[MACE-MPA-0 (machine-learned potential)] Re3Ir5 (space group Pmm2): formation enthalpy = -0.1 eV per atom
[DFT-PBE] Nb4NiSi (space group P4/mcc): formation enthalpy = -0.4 eV per atom
[DFT-PBE] ZnTlScO4 (space group R3m): formation enthalpy = -1.8 eV per atom
[PBE+D3(BJ)] B2NSb (space group Amm2): formation enthalpy = 0.6 eV per atom
[DFT-r2SCAN] MgZnHf2O6 (space group R3) (remark: doubtful: it includes the strain energy of another functional's geometry): formation enthalpy = -3.2 eV per atom
[DFT-PBE] ZrVC2 (space group R-3m): formation enthalpy = -0.6 eV per atom
[DFT-PBEsol] Pb3ZnS4 (space group R-3m): formation enthalpy = -0.5 eV per atom
[MACE-MPA-0+D3(BJ) (machine-learned potential)] AgO4I (space group I-42m): formation enthalpy = -0.3 eV per atom
[DFT-PBE] Si4GeCSn2 (space group Pm): formation enthalpy = 0.3 eV per atom
[MACE-MPA-0 (machine-learned potential)] Si3TiO8 (space group P-43m): formation enthalpy = -2.1 eV per atom
[RPBE] Pd3Ir3GeSi2 (space group P-6) (remark: doubtful: it includes the strain energy of another functional's geometry): formation enthalpy = -0.4 eV per atom
[PBE+U] MnCo7O12 (space group P-1): formation enthalpy = -1.3 eV per atom